First-principles data

Y4As2Se3 (C2/m, #12) by r²SCAN+rVV10 => density 5.13 g/cm³, energy above competing phases 7 meV/atom, cohesive energy 5.54 eV/atom
IrIn2 (Fddd, #70) by DFT (r2SCAN) => volume 20 Å³ per atom
Sc2B3 (I4/mmm, #139) by DFT (r2SCAN) => density 3.00 g/cm³, cohesive energy 5.56 eV/atom, states at Fermi level 0.324 per eV per atom
YAl3Se6 (R-3m, #166) by r²SCAN+rVV10 (remark: the magnetic order is undecided) => largest atomic moment 0.11 μB, magnetisation 0.02 T, size of the spin polarisation at Fermi level 40 %
Tc5Au9Tl26 (P21/m, #11), treated as non-magnetic by DFT (r2SCAN) => energy of formation 0.0 eV per atom
BaCuFeO3 (Pna21) by r²SCAN+U => energy of formation -1.8 eV per atom
CsRa4B3N6 (Im-3m, #229) by DFT (r2SCAN) => net moment 0.0 μB per atom
Ti3CuC2 (P63/mmc) by DFT (r2SCAN) => shear modulus 46.6 GPa, Young's modulus 128 GPa
Rb7Mn2I11 (Pc) by r²SCAN+U+rVV10 (remark: the magnetic order is undecided) => net moment 0.0 μB per atom
Cu3Ga2P4 (Cmcm) by r²SCAN+rVV10 => density 4.99 g/cm³, energy above competing phases 46 meV/atom, cohesive energy 3.88 eV/atom, states at Fermi level 0.25 per eV per atom
HfZrSn2O6 (R-3m) by r²SCAN+rVV10 => net moment 0.0 μB per atom
Ti3Mn3Si2As (P-62m, #189), double counting: fixed, bands: r2scan, kelvin: 600 by r²SCAN+DMFT at 600 K with a fixed double counting, paramagnetic => paramagnet's gap by DMFT 0.0 eV, paramagnet's largest lasting local moment along one axis by DMFT 1.10 μB, largest instantaneous local moment along one axis by DMFT 2.26 μB
Co7H(0001) surface (R-3m, #166), alternative termination by DFT-PBEsol => surface energy 1.6 J/m²
Pd8Pb(301) surface (I4/mmm, #139) by DFT (r2SCAN) => work function 4.9 eV
ScGa2CrSe6 (P21/m, #11) by r²SCAN+rVV10 => density 4.80 g/cm³, energy above competing phases 5 meV/atom, cohesive energy 4.08 eV/atom
TbCoIn2 (Pmma) by DFT (r2SCAN) (remark: 4f moments left out; the magnetic order is undecided) => largest atomic moment 1.94 μB, magnetisation 0.00 T, size of the spin polarisation at Fermi level 0.00 %, lead of parallel spins over the best other order -1 meV per magnetic atom